{"compound": "PbSnNb2O6", "space_group": "P4/mmm", "method": "PW91", "remark": "doubtful: it includes the strain energy of another functional's geometry", "formation energy [eV per atom]": -1.99}
{"compound": "RbZn2AsSe", "space_group": "#119", "method": "r2SCAN meta-GGA", "formation energy [eV per atom]": -0.55}
{"compound": "GeSb2SeTe3", "space_group": "#8", "method": "rev-vdW-DF2", "formation energy [eV per atom]": -0.13}
{"compound": "Sr3SiSe", "space_group": "#156", "method": "GGA-PBE", "formation energy [eV per atom]": -0.77}
{"compound": "B2NAs", "space_group": "#160", "method": "GGA-PBEsol", "remark": "doubtful: it includes the strain energy of another functional's geometry", "formation energy [eV per atom]": -0.05}
{"compound": "Sb7GaAs8", "space_group": "#6", "method": "PBE+D4", "formation energy [eV per atom]": 0.00}
{"compound": "LaScO3", "space_group": "P2/m", "method": "r2SCAN meta-GGA", "remark": "doubtful: it includes the strain energy of another functional's geometry", "formation energy [eV per atom]": -3.66}
{"compound": "BaNi2GaSi", "space_group": "#107", "method": "PET-OMat-S (machine-learned potential)", "formation energy [eV per atom]": -0.42}
{"compound": "CaCdGe", "space_group": "P-62m", "method": "GGA-PBEsol", "formation energy [eV per atom]": -0.54}
{"compound": "FeNi", "space_group": "R-3m", "method": "GGA-PBE", "formation energy [eV per atom]": 0.00}
{"compound": "Cs2AuInI6", "space_group": "P4/mmm", "method": "PET-OMAD-S (machine-learned potential)", "formation energy [eV per atom]": -0.94}
{"compound": "Co3Ir2Si10", "space_group": "R-3m", "method": "GGA-PBEsol", "formation energy [eV per atom]": -0.55}